Simulation summary

We ran DD-RSH-CAM on a bismuth substitutional on aluminum in ordered In0.75Al0.25As [P-43m] (ordered alloy) and found that its minimum Bi–As interatomic distance in charge state +2 is 2.69 Å and its Bi displacement from the ideal lattice site, charge state +2 is 0.00 Å.